## CdZn2Te3 [P3m1], neutral Zn vacancy (site 2 of 2), 24-atom host supercell
DFT (PBE) results
M_tot per cell: 0.004 Bohr magnetons
maximum local spin moment: 0.000 Bohr magnetons

## InTe [P63/mmc], Cd on the In site, 1/16 substitution
PBE+D3(BJ) results
remark: doubtful: the moment doesn't fit the electron count, so bands are partly filled on this k-mesh
M_tot per cell: 0.520 Bohr magnetons
maximum local spin moment: 0.022 Bohr magnetons

## alpha-cristobalite SiO2 [P41212], neutral H interstitial defect, 24-atom host supercell
DFT (PBEsol) results
M_tot per cell: 1 Bohr magnetons

## In2GaAlN4 [P3m1], neutral In vacancy (site 1 of 2), 32-atom cell
DFT-LDA results
M_tot per cell: 2.908 Bohr magnetons
maximum local spin moment: 0.249 Bohr magnetons

## Mo2S2SeTe [P3m1], As substituting for Se, 1 in 4
PBE+D3(BJ) results
remark: doubtful: the moment doesn't fit the electron count, so bands are partly filled on this k-mesh
M_tot per cell: 0.562 Bohr magnetons
maximum local spin moment: 0.045 Bohr magnetons

## defect chalcopyrite CdGa2Te4, neutral Te-on-Ga antisite (site 2 of 2), 35-atom host supercell
DFT (PBE) results
M_tot per cell: 1 Bohr magnetons
maximum local spin moment: 0.166 Bohr magnetons

## matlockite-type SrFCl, O on the F site, 12.5% O substitution
PBEsol+SOC results
M_tot per cell: 0.999 Bohr magnetons
maximum local spin moment: 0.745 Bohr magnetons

## ordered CuIn0.5Ga0.5O2 [P-3m1], Hg on the In site, 1/4 substitution
DFT (PBEsol) results
M_tot per cell: 0.988 Bohr magnetons
maximum local spin moment: 0.081 Bohr magnetons

## GeSi2N4 [Pm], neutral N vacancy (site 5 of 8), 28-atom host supercell
DFT (PBE) results
remark: doubtful
M_tot per cell: 0.450 Bohr magnetons
maximum local spin moment: 0.061 Bohr magnetons

## β-Ge3N4 [P63/m], neutral N vacancy (site 2 of 2), 28-atom host supercell
DFT (PBE) results
remark: doubtful
M_tot per cell: 0.388 Bohr magnetons
maximum local spin moment: 0.044 Bohr magnetons

## CrO3 [Ama2], Cl on the O site (site 3 of 3), 1/24 substitution
LDA+U results
M_tot per cell: 1 Bohr magnetons
maximum local spin moment: 0.557 Bohr magnetons

## LiF [Fm-3m], neutral F vacancy, 32-atom cell
DFT (PBEsol) results
M_tot per cell: 1 Bohr magnetons
maximum local spin moment: 0.018 Bohr magnetons